DFT results

ωB97M-V/SMD//B3LYP-D4 run on second transition state in the aqueous cleavage of the Sn-O bond of Sn(OH)3-OZn(OH)(H2O)2 (a cluster model of an oxide of In, Ga, Zn or Sn, such as IGZO or ITO) by H2O2 (keeping its O-O bond), 3 further explicit waters, etchant at 1 mol/L, a path on which the metal first binds the new group; at this point: 2 H transfers finished: Sn-O WBO (bond to leaving group) = 0.45, IAO charge on the leaving O = -0.99 e